Calculated properties

* MnNi3Ga (C2/c): PBEsol net spin moment 0.7 μ_B/atom
* NbW2Mo (F-43m), (110) face, 4.5 Å thick film: r2SCAN+SOC (remark: doubtful) mean density of states in a window of roughly ±0.2 eV centred on EF 0.845 states/eV per atom
* Mg2Cd3Se2Te3 (Imm2), neutral Cd vacancy (site 1 of 3), 30-atom cell: r2SCAN (remark: doubtful: the moment doesn't fit the electron count, so bands are partly filled on this k-mesh) computed largest eigenvalue gap in the neighborhood of the Fermi level 1.303 eV, computed occupied-unoccupied gap 0.000 eV
* GeSiC3 (Cm), phosphorus dopant on a carbon site (site 6 of 6), site fraction 1/18: r2SCAN mean density of states in a window of roughly ±0.4 eV centred on EF 0.126 states/eV per atom
* MgHg2Te3 (Imm2): PBEsol E_f -0.4 eV/atom
* Cs3K2AuAs2 (R-3m), (11-20) face, 11.9 Å thick film: HSE06 computed electronic band gap 0.7 eV
* GaAlAsSb (Pmm2), (100) face, 18.8 Å thick film: TASK ionisation energy 4.9 eV
* TaWNb2Si4P4 (I4mm): PBEsol E_f -0.7 eV/atom
* NbFeCo4 (F-43m), neutral niobium antisite on the iron site, supercell size: 24 atoms: r2SCAN mean density of states in a window of roughly ±0.4 eV centred on EF 1.100 states/eV per atom, spin polarization near EF -37.64 %, net magnetic moment of the simulation cell (spin only) 29.62 μB, largest local magnetic moment (spin contribution) 2.842 μB
* Fe2Co2PtNi (P-3m1), (10-10) surface, 10.5 Å film: r2SCAN mean density of states in a window of roughly ±0.2 eV centred on EF 0.497 states/eV per atom, spin polarization near EF -41.34 %, largest local magnetic moment (spin contribution) 3.194 μB
* Rb4KH5 (R-3m), (11-20) surface, 4.1 Å film: HISS computed smallest valence-to-conduction band gap at the same k-point 3.539 eV
* MgGe2O5 (C2/c), aluminum dopant on a germanium site (4-fold site), site fraction 1/8: DD-PBE0 computed largest eigenvalue gap in the neighborhood of the Fermi level 4.129 eV, computed occupied-unoccupied gap 1.190 eV, net magnetic moment of the simulation cell (spin only) 1 μB, largest local magnetic moment (spin contribution) 0.430 μB
* InGaP2 (R-3m), (11-20) face, 9.9 Å thick film: r2SCAN+rVV10 ionisation energy 5.0 eV
* Mg2Hg6SeSTe6 (Pm): MACE-MPA-0 (machine-learned potential) Voigt–Reuss–Hill shear modulus 14.25 GPa, VRH-averaged elastic modulus E 37.67 GPa, ω_max(Γ) of the simulation cell 237.6 cm^-1, excess enthalpy over a mechanical mixture of R3m MgHg3SeTe3 and R3m MgHg3STe3 -2.499 meV per atom, Poisson's ratio (Voigt–Reuss–Hill average) 0.322, longitudinal wave speed cL in a polycrystal 2.898 km/s
* MnB (Cmcm), (001) surface, 13.2 Å film: HSE06 (remark: doubtful: it includes the strain energy of another functional's geometry) γ_surf 2.5 J m⁻²
* CrMnSb2O8 (Cmmm), (010) face, 9.9 Å thick film: r2SCAN+rVV10 (remark: not the ground state) net spin moment 0.6 μ_B/atom
* hP16-WB3 (P63/mmc), neutral B vacancy, 48-atom cell, B-rich: HSE06 (remark: doubtful: it includes the strain energy of another functional's geometry) formation energy E_f 2.6 eV
* TaWMoP3 (P-6m2), chromium dopant on a molybdenum site, site fraction 1/6: SOGGA mean density of states in a window of roughly ±0.4 eV centred on EF 0.446 states/eV per atom
* Y5Te (P4/mmm), (110) surface, 10.7 Å film: N12 WF 2.7 eV
* Ta3NbIr5 (Imm2): HSE06 volume per atom 16 Å³/atom
* EuZn2SiGe (Cmcm): BLYP+U+SOC (remark: doubtful: it includes the strain energy of another functional's geometry) excess enthalpy over a mechanical mixture of I4/mmm EuZn2Si2 and I4/mmm EuZn2Ge2 2.193 meV per atom
* baddeleyite-type titanium dioxide: r2SCAN+D3(BJ) computed largest eigenvalue gap in the neighborhood of the Fermi level 2.671 eV, computed occupied-unoccupied gap 2.671 eV [measured: TiO2 (phase not stated): band gap 3.0 eV (298 K)]
* SrPt3 (C2/m), silver dopant on a platinum site (site 2 of 3), site fraction 1/27: HISS mean density of states in a window of roughly ±0.4 eV centred on EF 0.411 states/eV per atom
* Ca3YAu4 (Im-3m), neutral oxygen interstitial defect, 32-atom cell, chemical potentials of the pure elements: r2SCAN formation energy E_f -3.5 eV